Simulation summary

When B4N3P (Cm, #8) is calculated with GFN1-xTB (tight binding), the volume is 7 Å³ per atom.

We ran r2SCAN on Ba2ClP (R-3m, #166) and found that its mean electron effective mass is 0.49 electron masses.

We ran GW (G₀W₀@PBE) on zinc blende AsGa (F-43m, #216) (at 8 gigapascals) and found that its calculated band gap is 1.7 eV. Measurements on AsGa (cubic, F-43m) at ambient pressure find a band gap of 1.35 eV.

When O8Sn3W (Immm, #71) is calculated with PBEsol (remark: doubtful: the cell and its end members may not have kept one structure), the energy of mixing from SnO2 and WO2 in the P42/mnm structure is 54.86 meV/atom.

When TaAs2 (I4/mmm) is calculated with r2SCAN, the resistivity from phonons at 300 K (in the basal plane) is 16.93 μΩ cm, the resistivity from phonons at 300 K (along c) is 17.10 μΩ cm, the electron-phonon coupling constant λ is 0.967 and the electrons' mean free path at 300 K is 5.204 nm.

We ran PBEsol on MgZnSe2 (R3m) and found that its mean electron effective mass is 0.13 electron masses.

We ran WC on zinc-blende ZnS (F-43m) (at 3 GPa) and found that its mean electron effective mass is 0.17 electron masses. As measured, ZnS (cubic, F-43m) at ambient pressure has an electron mass of 0.34 m_e.

We ran PBE on AlCuHf2 (Fm-3m, #225) (remark: doubtful) and found that its density of states within about 0.2 eV of the Fermi level is 0.390 states/eV per atom.

We ran PET-OMAD-S (machine-learned potential) on AlMo2Ti (P4/mmm, #123) and found that its shear modulus (Hill average) is 61.42 GPa, its Young's modulus (Hill average) is 162.8 GPa, its elastic constant C11 is 211.9 GPa, its elastic constant C12 is 143.5 GPa, its elastic constant C13 is 92.41 GPa and its elastic constant C33 is 321.8 GPa.

We ran PBEsol on CuNaSi (P6_3/mmc, #194) and found that its density of states within about 0.2 eV of the Fermi level is 0.551 states/eV per atom, its elastic constant C11 is 80.71 GPa, its elastic constant C12 is 105.4 GPa, its elastic constant C13 is 25.19 GPa, its elastic constant C33 is 25.77 GPa and its elastic constant C44 is 20.41 GPa.

We ran PBEsol on villiaumite (FNa) (at 4.5 gigapascals) and found that its calculated smallest direct gap is 6.595 eV. Measurements on FNa (NaCl structure, Fm-3m) at ambient pressure find a band gap of 11.6 eV.

We ran rev-vdW-DF2 on SrPd5 (P6/mmm) and found that its calculated band gap is 0.0 eV.